Computed values

| formula | symmetry | system | method | remark | result | lab value |
|---|---|---|---|---|---|---|
| tetragonal Ti2PbSrO6 | I-42m | - | SevenNet-l3i5 (machine-learned potential) | - | lowest optical-branch frequency at the BZ center (negative for an imaginary mode) -157.3 cm^-1 | - |
| cubic TiRb4Se4 | P-43m | on the lattice of Cs4TiSe4 | PBEsol | - | lowest optical-branch frequency at the BZ center (negative for an imaginary mode) 26.39 cm^-1; average ε∞ 3.665 | - |
| columbite-type stannic oxide | - | - | r2SCAN+D3(BJ) | - | lowest optical-branch frequency at the BZ center (negative for an imaginary mode) 144.8 cm^-1; average ε∞ 4.181; directionally averaged long-wavelength refractive index 2.045 | SnO2 (rutile, P42/mnm): electronic permittivity = 4, refractive index = 2 (approximate) |
| rhombohedral NaAsSeTe | R3m | - | PBEsol | - | lowest optical-branch frequency at the BZ center (negative for an imaginary mode) 91.97 cm^-1 | - |
| half-Heusler CoNbSb | - | +1.6% biaxial strain in the (001) plane | PET-OMAD-S (machine-learned potential) | - | lowest optical-branch frequency at the BZ center (negative for an imaginary mode) 174.3 cm^-1 | - |
| cubic NiReGe | F-43m | - | PBEsol | doubtful: differences from other cells or methods may come from unequal k-meshes, smearings or other settings | lowest optical-branch frequency at the BZ center (negative for an imaginary mode) 155.6 cm^-1 | - |
| Al2BN3 | - | nanosheet, -1% biaxial strain in its plane | PBE | - | lowest optical-branch frequency at the BZ center (negative for an imaginary mode) 163.5 cm^-1 | - |
| tetragonal NaRbHI | P4mm | +1% uniaxial strain along [001] | PBE | - | lowest optical-branch frequency at the BZ center (negative for an imaginary mode) 34.78 cm^-1; average ε∞ 2.768; directionally averaged long-wavelength refractive index 1.664; linear birefringence (e-ray index minus o-ray index) -0.054 | - |
| cubic Fe3Mn | Pm-3m | +1% biaxial strain in the (001) plane | MEAM (force field) | - | lowest optical-branch frequency at the BZ center (negative for an imaginary mode) 127.8 cm^-1 | - |
| hexagonal TiHfN2 | P-6m2 | - | PET-OMAD-S (machine-learned potential) | - | lowest optical-branch frequency at the BZ center (negative for an imaginary mode) 184.1 cm^-1 | - |
| BAlAsSb | Pm | - | SevenNet-0 (machine-learned potential) | - | lowest optical-branch frequency at the BZ center (negative for an imaginary mode) 54.99 cm^-1 | - |
| monoclinic GeSi7 | Pm | +3% shear strain between [010] and [100] | GFN1-xTB (tight binding) | - | lowest optical-branch frequency at the BZ center (negative for an imaginary mode) 73.92 cm^-1 | - |
| tetragonal diindium pentatelluride | I4/m | - | PBEsol | - | lowest optical-branch frequency at the BZ center (negative for an imaginary mode) 39.69 cm^-1 | - |
| tetragonal gold monoiodide | P42/ncm | +4.5% biaxial strain in the (001) plane, other dimensions held | PBE+D3(BJ) | - | lowest optical-branch frequency at the BZ center (negative for an imaginary mode) 16.23 cm^-1; average ε∞ 6.110; directionally averaged long-wavelength refractive index 2.472 | - |
| Cd2ZnCl6 | P-3m1 | - | PET-MAD-S 1.6+D3(BJ) (machine-learned potential) | - | lowest optical-branch frequency at the BZ center (negative for an imaginary mode) 20.30 cm^-1 | - |
| ferroelectric LiNbO3 | R3c | -3% biaxial strain in the (0001) plane | PET-MAD-S 1.6 (machine-learned potential) | - | lowest optical-branch frequency at the BZ center (negative for an imaginary mode) 168.8 cm^-1 | - |
| tetragonal WHfO5 | I4mm | - | CHGNet 0.3.0 (machine-learned potential) | - | lowest optical-branch frequency at the BZ center (negative for an imaginary mode) -149.6 cm^-1 | - |
| WC-type tantalum mononitride | - | -1% biaxial strain in the (0001) plane | PBEsol | - | lowest optical-branch frequency at the BZ center (negative for an imaginary mode) 545.4 cm^-1 | - |
| monoclinic TiSiN2O | Cc | - | PBEsol | - | lowest optical-branch frequency at the BZ center (negative for an imaginary mode) 141.5 cm^-1 | - |
| HfZrN2 | P4/mmm | - | revPBE | - | lowest optical-branch frequency at the BZ center (negative for an imaginary mode) 170.8 cm^-1 | - |
| trigonal Mo2S3Se | P3m1 | +3% uniaxial strain along [1-100] | MACE-MPA-0+D3(BJ) (machine-learned potential) | - | lowest optical-branch frequency at the BZ center (negative for an imaginary mode) 22.04 cm^-1 | - |
| cubic VTiLa2O6 | Fm-3m | - | PET-OMat-S (machine-learned potential) | - | lowest optical-branch frequency at the BZ center (negative for an imaginary mode) -219.4 cm^-1 | - |
| monoclinic Ti2Zr3HfN6 | Cm | - | PET-OMat-S (machine-learned potential) | - | lowest optical-branch frequency at the BZ center (negative for an imaginary mode) 112.2 cm^-1 | - |
| CsLiPb2Cl6 | P4/mmm | - | PBE | - | lowest optical-branch frequency at the BZ center (negative for an imaginary mode) -168.4 cm^-1 | - |